Simulation summary

Within PBE, the orthorhombic NiMnP (010) surface in #62 (6.9 Å thick) is found to have an electronic DOS in a window of about ±0.2 eV centered on the Fermi energy of 0.812 states/eV per atom, a spin polarization around the Fermi energy of -17.74 % and a maximum site-projected spin moment of 3.331 μB. Experimentally, bulk SiO2 (quartz, P3121) has a band gap of 9.0 eV (approximate). The (10-10) surface of alpha-quartz SiO2 in P3221 (11.4 Å film) was studied in PBEsol (remark: doubtful: the cell's symmetry or starting geometry may have kept it from a lower structure), where its computed E_g equals 2.6 eV. Within PBE, GaAlAsSb in Pm is found to have a v_t (polycrystal) of 2.648 km/s and an elastic Debye temperature θ_D of 292.2 K. orthorhombic thallium lead iodide in #63 was studied in GLLB-SC (remark: doubtful), where its hole effective mass (harmonic mean over directions) equals 0.645 m0. As measured, TaAl (phase not stated) has a formation enthalpy of -0.416 eV/atom (298 K). Within PET-OMat-S (machine-learned potential), TaAl in P-6m2 is found to have an E_form of -0.2 eV/atom. Within PBE, the TiAl3-type InPd3 (100) surface (8.2 Å thick) (remark: doubtful: it includes the strain energy of another functional's geometry) is found to have a surface energy γ of 1.3 J/m². the monoclinic hafnium titanate (100) surface in #12 (5.0 Å thick) was studied in PBEsol, where its mean distance to the closest neighbouring atom equals 1.959 Å, its film thickness t from the outermost nuclear positions equals 3.832 Å and its shortest nearest-neighbor distance equals 1.889 Å. The neutral W vacancy (VW) in hexagonal MoW2N3 in #187 (+2% biaxial strain in the (0001) plane, 24-atom supercell) was studied in LDA, where its electronic DOS in a window of about ±0.4 eV centered on the Fermi energy equals 0.461 states/eV per atom. Within PBEsol+D3(BJ), the neutral O vacancy (VO) (next to 1 Cd and 3 Zn) in trigonal ZnCdO2 in #156 (36-atom supercell, referenced to the pure elements) (remark: doubtful: it includes the strain energy of another functional's geometry) is found to have a defect formation enthalpy ΔH_f of 3.5 eV. Within LDA, Cl on the Se site (ClSe) in trigonal ZrSeTe in #164 (1 out of 8) (remark: doubtful: it includes the strain energy of another functional's geometry) is found to have a substitution energy E_sub of -0.7 eV. Within MACE-MPA-0 (machine-learned potential), orthorhombic Pd2SeO in #69 is found to have a volume of 17 Å³ per atom. The (001) surface of In in Im-3m (9.5 Å film) was studied in PBEsol, where its electronic DOS in a window of about ±0.2 eV centered on the Fermi energy equals 0.453 states/eV per atom.